- TiWSi$_{4}$ (space group Amm2, #38), -2% uniaxial strain along [100]: vdW-DF-C09 electronic density of states near the Fermi level (within about 0.2 eV) 0.588 states/eV per atom